Computed values

* Pd2Y3 in R-3, no. 148: r²SCAN bulk modulus 71 GPa
* SnPdU in P63/mmc, no. 194: r²SCAN electrons per atom (filled shells, Sn 5s) 1.2, band centre from the Fermi level (filled shells, Sn 5s) -7.91 eV, electrons per atom (filled shells, Sn 5p) 2.5, band centre from the Fermi level (filled shells, Sn 5p) -3.01 eV
* rock salt lead telluride in Fm-3m, no. 225: r2SCAN+rVV10 shifted to the HSE06 gap direct absorption at 589 nm 71 per μm, efficiency of an ideal solar cell 0.5 μm thick by direct absorption 27.7 %
* GaPd7 in Fm-3m, no. 225: r²SCAN absorption of a small sphere in water (400 to 700 nm) 18 μm²/μm³, absorption of a small sphere in water (700 to 1350 nm) 3.1 μm²/μm³